DFT results

transition state in the aqueous oxidation of the Ge-H bond of GeH3-H by H2SO5, 3 further explicit waters, etchant at 1 mol/L, its parts already together, one-step oxidation; at this point: Ge-O forms, H-O forms, Ge-H breaks, O-O breaks and H transfer | ωB97M-V/SMD//B3LYP-D4 (remark: probably too high, as this functional overestimates saddles with a long O-O bond) | Ge–H(leaving group) Wiberg bond index 0.66 | intrinsic atomic orbital partial charge on the central germanium atom 0.47 e | charge of the departing H atom in the intrinsic atomic orbital basis 0.01 e | Ge-O Wiberg bond order (forming bond) 0.11